Computed values

RPBE predicts that delta-MoN [P6₃mc, no. 186] has an E_form of -0.2 eV per atom. Experimentally, MoN (phase not stated) has a formation enthalpy of -70 kJ/mol.